Computed values

formula & case & functional & remark & result \\
\hline
O vacancy near the a-SiO$_2$/monolayer-MoS$_2$ interface & 5.1 Å deep in the a-SiO$_2$ layer measured from interface 1, bonded to 2 Si & r²SCAN+rVV10 & one site in one model; one charge is only metastable; not converged with the cell's size; the same calculation in HSE06 missed its lab check & thermodynamic charge transition level ε(+2/0) relative to the valence band maximum of monolayer MoS$_2$ -0.05 eV \\
an S vacancy with added 2 F near the interface of amorphous Al2O3 on monolayer MoS2 & 1.5 Å into the monolayer MoS2 from interface 1 & r²SCAN+rVV10 & one site in one model; one charge is only metastable; includes a wider rearrangement of the stack; an unsure charge correction; its depth differs with its charge; the same calculation in HSE06 missed its lab check & thermodynamic charge transition level ε(-1/-2) relative to the valence band maximum of monolayer MoS$_2$ 1.78 eV \\